Simulation summary

compound  case  functional  remark  quadrupole coupling C_Q of ¹⁷O [MHz]  field-gradient asymmetry η
low-density a-InGaZnO₄ (ρ = 5.53 g/cm³)  O atom (bonded to 2 In and 1 Ga; 3.90 Å from the defect) at interstitial H (charge -1; as H on metal; nearest metals Zn at 1.7 Å, In at 1.9 Å, Zn at 3.0 Å, Ga at 3.3 Å and Ga at 3.5 Å)  r2SCAN  such values missed their lab check; a learned potential made the glass; usually not the lowest form at this charge  5.08  0.23